gas-phase dissociation MoCl5(NHMe)⁻ → MoCl5 + NHMe⁻; ωB97M-V//ωB97X-D3(BJ) (remark: not checked against measurements; far from the other functionals); fragmentation energy at 0 K: 5.41 eV
gas-phase dissociation Rh(OMe)2⁺ (rearranged) → Rh(OMe)⁺ (rearranged) + OCH3; ωB97M-V//ωB97X-D3(BJ) (remark: not checked against measurements); fragmentation energy at 0 K: 2.92 eV
gas-phase dissociation c-C4H3F5⁺ → C4H2F5 (SMILES FC1[CH]C(F)(F)C1(F)F) + H⁺, parent molecule: 1,1,2,2,3-pentafluorocyclobutane; ωB97M-V//ωB97X-D3(BJ) (remark: not checked against measurements); fragmentation energy at 0 K: 7.40 eV
fragmentation of gaseous TaHF⁺ to TaH⁺ and a neutral F atom; ωB97M-V//ωB97X-D3(BJ) (remark: not checked against measurements); fragmentation energy at 0 K: 6.08 eV
VOF$_2$⁻ formation by gas-phase elimination of atomic F from VOF$_3$⁻; ωB97M-V//ωB97X-D3(BJ) (remark: not checked against measurements; unsure, as CCSD(T) disagrees); fragmentation energy at 0 K: 5.43 eV
the gas-phase dissociation Mg(SMe)2⁻ → Mg(SMe) + SMe⁻; ωB97M-V//ωB97X-D3(BJ) (remark: not checked against measurements); fragmentation energy at 0 K: 2.22 eV
the gas-phase dissociation Ti(OH)⁻ → Ti + OH⁻; ωB97M-V//ωB97X-D3(BJ) (remark: not checked against measurements; a ground state's spin is unsure); fragmentation energy at 0 K: 3.46 eV
gas-phase dissociation InMe2(vinyl)⁺ → InMe2 + C2H3⁺; ωB97M-V//ωB97X-D3(BJ) (remark: not checked against measurements); fragmentation energy at 0 K: 3.40 eV
gas-phase dissociation AsHMe⁺ → AsMe⁺ + H; ωB97M-V//ωB97X-D3(BJ) (remark: not checked against measurements); fragmentation energy at 0 K: 2.93 eV
gas-phase dissociation MoCl4(PMe3)⁺ → MoCl4 + PMe3⁺; ωB97M-V//ωB97X-D3(BJ) (remark: not checked against measurements); fragmentation energy at 0 K: 1.06 eV
gas-phase dissociation SnMe(OH)⁺ → Sn(OH)⁺ + CH3; ωB97M-V//ωB97X-D3(BJ) (remark: not checked against measurements); fragmentation energy at 0 K: 0.92 eV
BCl⁻ formation by gas-phase elimination of atomic I from BClI⁻; ωB97M-V//ωB97X-D3(BJ) (remark: not checked against measurements); fragmentation energy at 0 K: 3.58 eV
gas-phase dissociation SiH2=NH⁺ → SiHNH⁺ (rearranged) + H, parent molecule: silanimine; ωB97M-V//ωB97X-D3(BJ) (remark: not checked against measurements); fragmentation energy at 0 K: 0.08 eV
CaBr⁻ formation by gas-phase elimination of atomic Br from CaBr$_2$⁻; ωB97M-V//ωB97X-D3(BJ) (remark: not checked against measurements); fragmentation energy at 0 K: 4.09 eV
MoO$_2$ClI⁻(g) → MoOClI(g) + O⁻(g); ωB97M-V//ωB97X-D3(BJ) (remark: not checked against measurements; unsure, as CCSD(T) disagrees); fragmentation energy at 0 K: 7.18 eV
the gas-phase dissociation ZrCl(OH)2⁻ → Zr(OH)2 + Cl⁻; ωB97M-V//ωB97X-D3(BJ) (remark: not checked against measurements; a ground state's spin is unsure); fragmentation energy at 0 K: 2.53 eV